Calculated properties

Formula; Space group; Theory; ΔEf [eV/atom]
MgTa3C4; Pm-3m; r2SCAN; -0.4